Calculated properties

* NbTi3Si4 (space group Pmmm), neutral Si-on-Ti antisite (site 2 of 3), 32-atom cell: PBE density of states within about 0.4 eV of the Fermi level 0.568 states/eV per atom
* hafnium zirconium nitride (HfZr₂N₃) (space group P-3m1), zirconium-site niobium (site 1 of 2), 25% Nb: PBE density of states within about 0.4 eV of the Fermi level 0.294 states/eV per atom
* intermetallic Ti₂WMoAl₁₂ (space group I4/mmm): PBEsol density of states within about 0.4 eV of the Fermi level 0.346 states/eV per atom
* indium gallium selenide (InGaSe₂) (space group P4/mmm): LDA density of states within about 0.4 eV of the Fermi level 0.383 states/eV per atom
* Nb2WVO8 (space group Cmm2): AM05 (remark: not the ground state) density of states within about 0.4 eV of the Fermi level 0.395 states/eV per atom, spin polarisation near the Fermi level 12.23 %, largest spin moment on one atom 1.549 μB
* tantalum niobium nitride (TaNb₅N₆) (space group Cm): PBEsol density of states within about 0.4 eV of the Fermi level 0.209 states/eV per atom
* SnGe3 (space group R3m): rSCAN density of states within about 0.4 eV of the Fermi level 0.051 states/eV per atom
* SnSi2Ge3 (space group P3m1), Al substituting for Sn, 1 in 4: PBE density of states within about 0.4 eV of the Fermi level 0.101 states/eV per atom
* rock salt gadolinium antimonide, antimony-site bismuth, 1 in 16: r2SCAN density of states within about 0.4 eV of the Fermi level 0.108 states/eV per atom, spin polarisation near the Fermi level 23.75 %, net spin moment of the cell 112.2 μB, largest spin moment on one atom 7.042 μB
* Hf (space group P6/mmm): PW91 density of states within about 0.4 eV of the Fermi level 0.806 states/eV per atom
* cobalt palladium nickel germanide (Co₂PdNiGe₄) (space group Pm): PBEsol density of states within about 0.4 eV of the Fermi level 0.424 states/eV per atom
* HfNbSeSTe₂, selenium-site chlorine in a sheet, 1 in 6: r2SCAN density of states within about 0.4 eV of the Fermi level 0.348 states/eV per atom